Computed values

| Formula | Symmetry | System | Functional | Lowest optical-branch frequency at the BZ center (negative for an imaginary mode) [cm^-1] |
|---|---|---|---|---|
| rhombohedral In<sub>7</sub>As<sub>3</sub>Sb<sub>4</sub> | R3, #146 | - | PET-MAD-S 1.6 (machine-learned potential) | 47.72 |
| YCuAl4Ge2 | R-3m | - | MACE-MPA-0 (machine-learned potential) | 69.52 |
| rhombohedral CH<sub>6</sub>BF<sub>4</sub>N<sub>3</sub> | R3m, #160 | P = 2 GPa | HSE06+D3 | 61.00 |
| tetragonal Ag<sub>5</sub>Al<sub>2</sub> | I4/mmm, #139 | - | PET-OMat-S (machine-learned potential) | 56.36 |